LDA on r2SCAN+rVV10 geometries gives a freestanding (101)-oriented ZrO2 thin film 8 cation layers thick, cut from the ferroelectric orthorhombic Pca2_1 phase (polar axis: c, adsorbed NH3: 3 per face, cell area: 37 Å²) (remark: not checked against measurements; it may have no barrier to the lower form; sensitive to the arrangement of H; only metastable) a vacuum level (VL) offset of the +P face with respect to the −P face of -1.05 eV.